- InAlAsSb (P-4m2, no. 115), neutral antisite antimony on the aluminum sublattice, 32-atom supercell: DFT (PBEsol) calculated gap between the highest occupied and lowest unoccupied levels 0.000 eV
- InGa<sub>3</sub>Al<sub>3</sub>Sb<sub>7</sub> (P1, no. 1), neutral missing antimony atom (site 4 of 7), 28-atom supercell: r2SCAN meta-GGA calculated gap between the highest occupied and lowest unoccupied levels 0.000 eV
- SrV3O7 (Pmmn): DSH calculated gap between the highest occupied and lowest unoccupied levels 5.997 eV, highest spin magnetic moment among all atomic sites 0.837 Bohr magnetons
- In<sub>6</sub>Ga<sub>2</sub>As<sub>5</sub>Sb<sub>3</sub> (Pm, no. 6), tin on the arsenic site (site 3 of 5), 1 out of 10: HSE06 hybrid DFT calculated gap between the highest occupied and lowest unoccupied levels 0.000 eV
- In2GaBP4 (Pm), neutral P vacancy (site 4 of 4), 32-atom cell: DFT-LDA calculated gap between the highest occupied and lowest unoccupied levels 0.000 eV
- NaAgCl6 (P-1), S substituting for Cl (3-fold site), 1 in 24: r2SCAN+D3(BJ) calculated gap between the highest occupied and lowest unoccupied levels 0.683 eV
- In6Ga12As3Bi2Sb13 (Cm), close pair: PBEsol+D3(BJ) calculated gap between the highest occupied and lowest unoccupied levels 0.000 eV
- Ga3AlNAs3 (Pm), neutral Al-on-Ga antisite (site 3 of 3), 32-atom cell: r2SCAN+D4 calculated gap between the highest occupied and lowest unoccupied levels 0.000 eV
- BaScCuTe3 (P21/m), Sb substituting for Te (next to 3 Sc), 1 in 18: vdW-DF-cx calculated gap between the highest occupied and lowest unoccupied levels 0.000 eV
- Ag<sub>3</sub>PSe<sub>4</sub> (Pmn2<sub>1</sub>, no. 31), palladium on the phosphorus site, 1 out of 4: HSE06 hybrid DFT calculated gap between the highest occupied and lowest unoccupied levels 0.000 eV
- bismuth oxytelluride (I4/mmm, no. 139): SCAN+rVV10 calculated gap between the highest occupied and lowest unoccupied levels 0.000 eV
- InAl<sub>3</sub>B<sub>2</sub>P<sub>6</sub> (P3m1, no. 156), neutral missing aluminum atom (site 2 of 3), 36-atom supercell: DFT (PBEsol) calculated gap between the highest occupied and lowest unoccupied levels 0.000 eV
- In<sub>2</sub>NP (P3m1, no. 156): r2SCAN meta-GGA calculated gap between the highest occupied and lowest unoccupied levels 0.000 eV
- LiCl<sub>2</sub> (P-1, no. 2), magnesium on the lithium site, 1 out of 8: GW (G0W0@r2SCAN) calculated gap between the highest occupied and lowest unoccupied levels 3.564 eV
- NiSb<sub>7</sub>Te<sub>6</sub> (P1, no. 1), middle dopant pair: DFT (PBEsol) calculated gap between the highest occupied and lowest unoccupied levels 0.000 eV
- Rb<sub>2</sub>Ag<sub>4</sub>S<sub>3</sub> (C2/m, no. 12): DFT (PBEsol) calculated gap between the highest occupied and lowest unoccupied levels 0.057 eV
- In<sub>3</sub>Al<sub>3</sub>P<sub>5</sub>As (P1, no. 1), silicon on the indium site (site 2 of 3), 1 out of 6: DD-r2SCANH calculated gap between the highest occupied and lowest unoccupied levels 0.000 eV
- SrB6 (Pm-3m), Ca substituting for Sr, 1 in 8: DFT (PBEsol) calculated gap between the highest occupied and lowest unoccupied levels 0.000 eV
- zinc(II) sulfide (P3m1, no. 156), tin on the sulfur site (site 8 of 8), 12.5% Sn substitution: WC calculated gap between the highest occupied and lowest unoccupied levels 0.000 eV
- In<sub>7</sub>AlAs<sub>3</sub>Sb<sub>5</sub> (P3m1, no. 156), neutral interstitial aluminum, 48-atom supercell: DFT (PBEsol) calculated gap between the highest occupied and lowest unoccupied levels 0.000 eV
- Sb<sub>3</sub>AsS<sub>6</sub> (P2<sub>1</sub>/m, no. 11), bismuth on the sulfur site (site 3 of 6), 1 out of 24: r2SCAN+D3(BJ) calculated gap between the highest occupied and lowest unoccupied levels 0.000 eV
- In<sub>3</sub>Al<sub>4</sub>As<sub>4</sub>Sb<sub>3</sub> (P1, no. 1), neutral antisite antimony on the indium sublattice (next to 4 Sb), 42-atom supercell: HSE06 hybrid DFT (remark: doubtful: the k-points may have missed a band edge, or a crossing of bands) calculated gap between the highest occupied and lowest unoccupied levels 0.377 eV
- CrMnO4 (Cmcm), Sc substituting for Cr, 1 in 6: DFT-LDA (remark: not the ground state) calculated gap between the highest occupied and lowest unoccupied levels 0.000 eV
- alpha-lead(IV) oxide: optPBE-vdW calculated gap between the highest occupied and lowest unoccupied levels 0.000 eV